Simulation summary

Task: estimate the MACE-MPA-0 (machine-learned potential) result for LiAgO (space group F-43m).
Answer: ΔH_mix relative to Li2O (Fm-3m) and Ag2O (Fm-3m) 199.8 meV per atom